According to HISS, the (10-10) surface of Ta2PdAl3 [P63/mmc] (13.4 Å film) has a calculated energy gap of 0.00 eV.
At the HSEsol level, ordered Ga0.8Al0.2P(11-20) surface [R3m] (5.8 Å film) shows a calculated energy gap of 1.06 eV.
At the PBEsol level, RbMoPO5Cl(1 0 0) surface [P4/nmm] (12.9 Å film) shows a calculated energy gap of 0.57 eV.
According to HSE06, MnPt2Ni4 [P-1] has a calculated energy gap of 0.00 eV.
According to HSE06, the (110) surface of LiGaSi [F-43m] (22.6 Å film) (remark: doubtful: so small a gap may close between the k-points) has a calculated energy gap of 0.07 eV.
According to r2SCAN+D3(BJ)-ATM, TiTaNb2N4(1 1 0) surface [P4mm] (8.6 Å film) has a calculated energy gap of 0.00 eV.
At the HSE06 level, the (110) surface of TaPt2 [I4/mmm] (7.2 Å film) shows a calculated energy gap of 0.00 eV.
According to HSE06, TaRh(1 0 1) surface [P4/mmm] (9.1 Å film) has a calculated energy gap of 0.00 eV. As measured, bulk TaRh (phase not stated) has a band gap of 0 eV (a metal, no gap).
According to HSE12, Ag5Cu(0 1 0) surface [Amm2] (7.0 Å film) has a calculated energy gap of 0.00 eV.
At the HSE06 level, a (10-10) thin film of PtAg5 (about 13 Å thick ({11-20} on the underlying hexagonal axes), with Cu for the outermost Ag) shows a calculated energy gap of 0.00 eV.
At the HSEsol level, a (010) thin film of CdNiF4 (about 10 Å thick ({110} on the underlying tetragonal axes), with Cl for the outermost F) shows a calculated energy gap of 2.62 eV.
According to WC, the (110) surface of VGeO4 [I41md] (6.6 Å film) has a calculated energy gap of 0.20 eV.
At the HISS level, TaSe2H [Cm] shows a calculated energy gap of 2.64 eV.
According to MS0, BaAu2SnS4 [I222] has a calculated energy gap of 1.31 eV.
At the BEEF-vdW level, SrBi2HfS6 [R3] shows a calculated energy gap of 1.85 eV.
According to PBEsol+D3(BJ), Ca4Ga2Al(10-11) surface [R-3m] (8.7 Å film) has a calculated energy gap of 0.00 eV.
According to HSE06, the (101) surface of Ti2RuNi2Al5 [P4/mmm] (5.7 Å film) has a calculated energy gap of 0.00 eV.
According to r2SCAN+D3(BJ), the (010) surface of Ti5In [Amm2] (5.9 Å film) has a calculated energy gap of 0.00 eV.
According to PBEsol, Co4PtNi [Pmm2] has a calculated energy gap of 0.00 eV.
According to HSE06, CuClI(1 0 0) surface [P-1] (12.1 Å film) has a calculated energy gap of 0.00 eV.
At the HISS level, ordered Cs0.5K0.5C(0 1 0) surface [Pnma] (11.7 Å film) shows a calculated energy gap of 3.87 eV.
At the r2SCAN level, O3-type sodium titanium disulfide(11-20) surface (6.9 Å film) shows a calculated energy gap of 0.00 eV.
At the TASK level, FrAuSe [Cmcm] shows a calculated energy gap of 3.00 eV.
At the HSE06 level, ZnSc2SnN4 [Pm] shows a calculated energy gap of 1.93 eV.
According to r2SCAN+D3(BJ)-ATM, Sr3SSe2(11-20) surface [P-3m1] (4.3 Å film) has a calculated energy gap of 2.97 eV.
At the LDA+U level, LiNbO3-type magnesium titanate(11-20) surface [R3c] (7.6 Å film) shows a calculated energy gap of 3.18 eV. Experiment gives bulk MgTiO3 (R-3) a band gap of 3.7 eV (298 K).
At the HISS level, Ca4IrCu [C2/c] shows a calculated energy gap of 0.00 eV.
According to HISS+SOC, Ti3Ta2NbGeSi2 [Amm2] has a calculated energy gap of 0.00 eV.
According to HISS, Cs2SnBrI3(1 0 0) surface [Immm] (14.4 Å film) has a calculated energy gap of 1.92 eV.
According to HSE06, Ti2Ag(1 0 1) surface [I4/mmm] (14.1 Å film) has a calculated energy gap of 0.00 eV.
At the SG4 level, Ga4NbVP2O16 [I-4] shows a calculated energy gap of 3.74 eV.
According to HSE06, FeIr5(0 1 0) surface [Cm] (5.4 Å film) has a calculated energy gap of 0.00 eV.